Calculations on RbLiPtCl6 (P312, trigonal) with r2SCAN+rVV10 yield an average partial charge on rubidium by Bader partitioning of 0.89 e, an average partial charge on lithium by Bader partitioning of 0.91 e, an average partial charge on platinum by Bader partitioning of 1.10 e and an average partial charge on chlorine by Bader partitioning of -0.48 e.

Calculations on PdAuBi4 (P21/c) with r2SCAN+rVV10 yield an average partial charge on palladium by Bader partitioning of -0.54 e, an average partial charge on gold by Bader partitioning of -0.69 e and an average partial charge on bismuth by Bader partitioning of 0.31 e.

Calculations on Li6AmO6 (R-3m) with r²SCAN yield an average partial charge on lithium by Bader partitioning of 0.89 e, an average partial charge on americium by Bader partitioning of 2.51 e and an average partial charge on oxygen by Bader partitioning of -1.31 e.

With r²SCAN, we obtain for monoclinic Gd2MoO6 an average partial charge on gadolinium by Bader partitioning of 2.20 e, an average partial charge on molybdenum by Bader partitioning of 2.80 e and an average partial charge on oxygen by Bader partitioning of -1.20 e.

Calculations on La6Pt2AuN (P2_1/c, monoclinic) with r²SCAN yield an average partial charge on lanthanum by Bader partitioning of 1.25 e, an average partial charge on platinum by Bader partitioning of -2.07 e, an average partial charge on gold by Bader partitioning of -1.54 e and an average partial charge on nitrogen by Bader partitioning of -1.84 e.

Calculations on CaMnAs2 (P4/nmm, tetragonal) with r²SCAN yield an average partial charge on calcium by Bader partitioning of 1.43 e, an average partial charge on manganese by Bader partitioning of 0.70 e and an average partial charge on arsenic by Bader partitioning of -1.07 e.

With r2SCAN+rVV10, we obtain for Fr4Ca3Br10 (I4/mmm, tetragonal) an average partial charge on francium by Bader partitioning of 0.87 e, an average partial charge on calcium by Bader partitioning of 1.55 e and an average partial charge on bromine by Bader partitioning of -0.81 e.

With r²SCAN, we obtain for Hf3Au2Zn4 (C2/m, monoclinic) an average partial charge on hafnium by Bader partitioning of 1.45 e, an average partial charge on gold by Bader partitioning of -1.58 e and an average partial charge on zinc by Bader partitioning of -0.30 e.

With r²SCAN, we obtain for MgZn12 (I4/mmm) an average partial charge on magnesium by Bader partitioning of 1.62 e and an average partial charge on zinc by Bader partitioning of -0.13 e.

Calculations on C8H14AgNO5S (P-1, triclinic) with r2SCAN+rVV10 yield an average partial charge on silver by Bader partitioning of 0.65 e, an average partial charge on carbon by Bader partitioning of 0.01 e, an average partial charge on oxygen by Bader partitioning of -1.33 e, an average partial charge on nitrogen by Bader partitioning of -1.22 e, an average partial charge on hydrogen by Bader partitioning of 0.27 e and an average partial charge on sulfur by Bader partitioning of 3.39 e.

Calculations on Ni5Zn2Al (I4/mmm, tetragonal) with r²SCAN yield an average partial charge on nickel by Bader partitioning of -0.48 e, an average partial charge on zinc by Bader partitioning of 0.23 e and an average partial charge on aluminum by Bader partitioning of 1.97 e.

With r2SCAN+rVV10, we obtain for HgIn2Te2 (P21/m) an average partial charge on mercury by Bader partitioning of -0.12 e, an average partial charge on indium by Bader partitioning of 0.69 e and an average partial charge on tellurium by Bader partitioning of -0.63 e.